I$_2$SSn$_2$ (space group #166) was studied in rev-vdW-DF2, where its computed E$_g$ equals 0.7 eV.
Within r²SCAN, AlHS$_2$ (space group #31) is found to have a computed E$_g$ of 3.7 eV.
O$_6$RhSc$_3$ (space group #148) was studied in r2SCAN+rVV10, where its computed E$_g$ equals 2.2 eV.
O$_2$Sc$_2$Se (space group #164) was studied in HSE06, where its computed E$_g$ equals 2.1 eV.